Relaxed structures from a DFT study of cyclo[CH(Si)CHCHCHCH] adsorbed on Si-terminated Mo5Si3(110)

They can include metastable forms and reference structures, such as a clean host or a free molecule. Learned potentials proposed many of the starting structures, and made any amorphous part.

A slab (C5H5Mo30Si25), relaxed in rev-vdW-DF2 with the first 21 atoms held:
65
Lattice="10.0396 0 0 -0.743 10.012 0 0 0 25" pbc="T T F"
Si 9.141 0.834 6
Si 7.344 2.503 6
Si 5.547 4.172 6
Si 3.75 5.84 6
Si 1.953 7.509 6
Si 0.156 9.178 6
Mo 6.842 0.161 7.01
Mo 1.4 1.508 7.01
Mo 3.248 3.498 7.01
Mo 7.846 4.845 7.01
Mo -0.346 6.835 7.01
Mo 4.251 8.183 7.01
Si 4.121 0.834 7.129
Si 0.527 4.172 7.129
Si 6.973 7.509 7.129
Mo 8.93 2.409 8.058
Mo 5.758 2.597 8.058
Mo 5.335 5.746 8.058
Mo 2.164 5.935 8.058
Mo 1.741 9.083 8.058
Mo 8.61 9.272 8.058
Si 0.755 0.795 9.332
Mo 5.014 0.029 9.424
Si 7.498 0.827 9.388
Mo 3.243 1.661 9.408
Si 3.864 4.155 9.419
Si 7.223 4.171 9.38
Mo -0.355 5.003 9.425
Mo 7.849 6.697 9.437
Si 0.266 7.543 9.386
Si 3.612 7.521 9.376
Mo 6.087 8.326 9.439
Mo 1.4 3.35 9.472
Mo 8.938 2.462 10.747
Mo 5.729 2.613 10.738
Mo 5.329 5.753 10.736
Mo 2.159 5.902 10.727
Mo 1.776 9.076 10.771
Mo 8.589 9.276 10.854
Mo 1.389 1.446 11.611
Mo 6.81 0.166 11.728
Mo 7.843 4.874 11.738
Mo -0.361 6.802 11.716
Mo 4.281 8.216 11.726
Si 4.127 0.841 11.786
Si 0.49 4.226 11.867
Si 6.98 7.519 11.852
Mo 3.241 3.536 11.952
Si 7.289 2.496 12.747
Si 9.148 0.956 12.843
Si 5.571 4.192 12.804
Si 3.758 5.898 12.778
Si 1.934 7.444 12.753
Si 0.205 9.157 12.844
Si 1.639 2.743 13.649
C 9.734 0.856 14.689
C -0.199 9.56 14.722
H 9.275 8.692 15.099
C 0.675 1.978 15.164
H 8.882 0.787 15.385
C 0.995 9.91 15.542
C 1.796 1.215 15.816
H 0.201 2.745 15.793
H 1.735 9.173 15.857
H 2.597 1.704 16.373

A slab (C5H5Mo30Si25), relaxed in rev-vdW-DF2 with the first 21 atoms held:
65
Lattice="10.0396 0 0 -0.743 10.012 0 0 0 25" pbc="T T F"
Si 9.141 0.834 6
Si 7.344 2.503 6
Si 5.547 4.172 6
Si 3.75 5.84 6
Si 1.953 7.509 6
Si 0.156 9.178 6
Mo 6.842 0.161 7.01
Mo 1.4 1.508 7.01
Mo 3.248 3.498 7.01
Mo 7.846 4.845 7.01
Mo -0.346 6.835 7.01
Mo 4.251 8.183 7.01
Si 4.121 0.834 7.129
Si 0.527 4.172 7.129
Si 6.973 7.509 7.129
Mo 8.93 2.409 8.058
Mo 5.758 2.597 8.058
Mo 5.335 5.746 8.058
Mo 2.164 5.935 8.058
Mo 1.741 9.083 8.058
Mo 8.61 9.272 8.058
Mo 4.992 0.002 9.415
Si 0.809 0.828 9.425
Si 7.464 0.829 9.368
Mo 3.237 1.649 9.425
Si 3.87 4.191 9.351
Si 7.201 4.194 9.375
Mo -0.365 4.995 9.424
Mo 7.855 6.705 9.427
Si 0.3 7.516 9.383
Si 3.594 7.483 9.382
Mo 6.079 8.324 9.422
Mo 1.405 3.359 9.494
Mo 8.949 2.415 10.717
Mo 5.772 2.574 10.725
Mo 8.589 9.283 10.727
Mo 5.327 5.755 10.759
Mo 2.113 5.91 10.81
Mo 1.723 9.12 10.785
Mo 6.808 0.13 11.718
Mo 3.361 3.467 11.686
Mo 7.826 4.851 11.726
Mo -0.428 6.854 11.707
Mo 4.255 8.172 11.7
Si 4.14 0.794 11.795
Si 6.942 7.511 11.843
Si 0.423 4.239 11.864
Mo 1.336 1.545 11.95
Si 7.358 2.5 12.74
Si 9.073 0.833 12.773
Si 5.575 4.132 12.783
Si 1.915 7.544 12.822
Si 0.076 9.154 12.787
Si 3.712 5.765 12.856
Si 1.91 3.28 13.627
C 3.023 5.807 14.678
C 2.08 7.049 14.709
C 2.12 4.587 15.074
C 0.801 6.539 15.283
H 2.509 7.907 15.252
H 3.856 5.915 15.39
C 0.82 5.21 15.48
H -0.06 7.182 15.467
H -0.023 4.621 15.848
H 2.581 3.997 15.887

A slab (C5H5Mo30Si25), relaxed in rev-vdW-DF2 with the first 21 atoms held:
65
Lattice="10.0396 0 0 -0.743 10.012 0 0 0 25" pbc="T T F"
Si 9.141 0.834 6
Si 7.344 2.503 6
Si 5.547 4.172 6
Si 3.75 5.84 6
Si 1.953 7.509 6
Si 0.156 9.178 6
Mo 6.842 0.161 7.01
Mo 1.4 1.508 7.01
Mo 3.248 3.498 7.01
Mo 7.846 4.845 7.01
Mo -0.346 6.835 7.01
Mo 4.251 8.183 7.01
Si 4.121 0.834 7.129
Si 0.527 4.172 7.129
Si 6.973 7.509 7.129
Mo 8.93 2.409 8.058
Mo 5.758 2.597 8.058
Mo 5.335 5.746 8.058
Mo 2.164 5.935 8.058
Mo 1.741 9.083 8.058
Mo 8.61 9.272 8.058
Mo 5.004 0.012 9.427
Si 0.766 0.816 9.379
Si 7.493 0.802 9.388
Mo 3.239 1.647 9.431
Mo 1.406 3.35 9.407
Si 3.859 4.175 9.376
Si 7.218 4.173 9.364
Mo -0.352 4.999 9.417
Mo 7.87 6.691 9.407
Si 0.282 7.525 9.406
Si 3.622 7.501 9.387
Mo 6.096 8.332 9.424
Mo 8.912 2.422 10.72
Mo 5.751 2.554 10.73
Mo 5.329 5.74 10.728
Mo 2.143 5.922 10.777
Mo 1.79 9.094 10.803
Mo 8.633 9.294 10.812
Mo 1.462 1.621 11.677
Mo 3.269 3.524 11.736
Mo 7.845 4.815 11.7
Si 6.986 7.423 11.703
Mo 4.316 8.234 11.731
Mo 6.753 0.164 11.77
Si 0.531 4.162 11.775
Mo -0.365 6.734 11.818
Si 4.109 0.86 11.854
Si 7.321 2.528 12.806
Si 5.548 4.163 12.765
Si 3.809 5.866 12.776
Si 2.09 7.548 12.815
Si 0.242 9.396 12.764
Si 9.3 1.113 12.902
Si 7.596 9.02 13.393
C 0.278 6.317 14.214
C 8.966 6.638 14.233
H 0.666 5.298 14.26
H 8.176 5.891 14.341
C 1.159 7.497 14.51
C 0.151 8.681 14.534
C 8.754 8.074 14.654
H 0.373 9.438 15.298
H 1.778 7.382 15.415
H 8.337 8.127 15.677

A slab (C5H5Mo30Si25), relaxed in rev-vdW-DF2 with the first 21 atoms held:
65
Lattice="10.0396 0 0 -0.743 10.012 0 0 0 25" pbc="T T F"
Si 9.141 0.834 6
Si 7.344 2.503 6
Si 5.547 4.172 6
Si 3.75 5.84 6
Si 1.953 7.509 6
Si 0.156 9.178 6
Mo 6.842 0.161 7.01
Mo 1.4 1.508 7.01
Mo 3.248 3.498 7.01
Mo 7.846 4.845 7.01
Mo -0.346 6.835 7.01
Mo 4.251 8.183 7.01
Si 4.121 0.834 7.129
Si 0.527 4.172 7.129
Si 6.973 7.509 7.129
Mo 8.93 2.409 8.058
Mo 5.758 2.597 8.058
Mo 5.335 5.746 8.058
Mo 2.164 5.935 8.058
Mo 1.741 9.083 8.058
Mo 8.61 9.272 8.058
Mo 5.001 0.018 9.426
Si 0.775 0.837 9.378
Si 7.463 0.838 9.381
Mo 3.236 1.656 9.429
Mo 1.405 3.353 9.424
Si 3.87 4.171 9.378
Si 7.237 4.177 9.397
Mo -0.361 4.995 9.444
Si 0.274 7.491 9.398
Si 3.622 7.514 9.38
Mo 6.085 8.333 9.414
Mo 7.854 6.689 9.461
Mo 8.925 2.427 10.744
Mo 5.754 2.6 10.713
Mo 5.349 5.758 10.728
Mo 2.147 5.933 10.737
Mo 1.738 9.089 10.716
Mo 8.595 9.255 10.722
Mo 6.832 0.159 11.737
Mo 1.401 1.523 11.733
Mo 3.23 3.493 11.733
Mo 4.25 8.191 11.736
Si 4.12 0.835 11.832
Si 0.536 4.162 11.798
Si 6.929 7.548 11.811
Mo 7.772 4.808 11.884
Mo -0.313 6.904 11.872
Si 9.136 0.826 12.746
Si 3.75 5.842 12.741
Si 7.324 2.459 12.798
Si 5.487 4.15 12.772
Si 1.992 7.526 12.79
Si 0.163 9.232 12.772
Si 8.436 6.142 13.782
H 5.401 6.983 15.331
H 7.809 8.198 15.26
C 7.619 7.136 15.416
C 6.351 6.528 15.608
C 8.629 6.141 15.839
C 6.536 5.234 16.122
H -0.366 6.368 16.052
H 5.743 4.512 16.307
C 7.909 4.991 16.263
H 8.367 4.052 16.569

A slab (C5H5Mo30Si25), relaxed in rev-vdW-DF2 with the first 21 atoms held:
65
Lattice="10.0396 0 0 -0.743 10.012 0 0 0 25" pbc="T T F"
Si 9.141 0.834 6
Si 7.344 2.503 6
Si 5.547 4.172 6
Si 3.75 5.84 6
Si 1.953 7.509 6
Si 0.156 9.178 6
Mo 6.842 0.161 7.01
Mo 1.4 1.508 7.01
Mo 3.248 3.498 7.01
Mo 7.846 4.845 7.01
Mo -0.346 6.835 7.01
Mo 4.251 8.183 7.01
Si 4.121 0.834 7.129
Si 0.527 4.172 7.129
Si 6.973 7.509 7.129
Mo 8.93 2.409 8.058
Mo 5.758 2.597 8.058
Mo 5.335 5.746 8.058
Mo 2.164 5.935 8.058
Mo 1.741 9.083 8.058
Mo 8.61 9.272 8.058
Mo 5.009 0.011 9.415
Si 7.472 0.83 9.38
Si 0.78 0.852 9.398
Mo 1.415 3.349 9.444
Si 3.857 4.166 9.396
Si 7.223 4.173 9.378
Mo -0.351 4.991 9.424
Mo 7.857 6.688 9.429
Si 0.279 7.507 9.378
Si 3.63 7.506 9.381
Mo 6.093 8.326 9.427
Mo 3.24 1.655 9.461
Mo 8.947 2.411 10.737
Mo 5.743 2.586 10.729
Mo 5.339 5.744 10.713
Mo 2.167 5.918 10.743
Mo 1.755 9.101 10.723
Mo 8.613 9.267 10.716
Mo 6.843 0.154 11.737
Mo 7.863 4.851 11.733
Mo -0.347 6.823 11.733
Mo 4.261 8.186 11.737
Si 4.163 0.798 11.812
Si 0.516 4.184 11.797
Si 6.973 7.509 11.832
Mo 1.367 1.441 11.873
Mo 3.319 3.54 11.882
Si 7.343 2.502 12.742
Si 1.957 7.518 12.746
Si 9.102 0.818 12.79
Si 5.606 4.194 12.772
Si 3.769 5.887 12.797
Si 0.148 9.125 12.773
Si 2.634 2.229 13.786
H 3.337 0.207 15.29
C 3.475 1.278 15.445
H 5.683 1.535 15.408
C 4.706 1.947 15.656
C 2.409 2.228 15.83
H 1.374 1.952 16.03
C 4.45 3.239 16.147
C 3.064 3.42 16.252
H 5.203 4.001 16.337
H 2.556 4.339 16.534
